Computed values

Compound; Space group; Theory; Remark; Alloy formation enthalpy from the P312 parent compounds RbScGeCl6 and RbScGeBr6 [meV per atom]
RbScGeBr3Cl3; P1, No. 1; HSE12; doubtful: it includes the strain energy of another functional's geometry; -0.857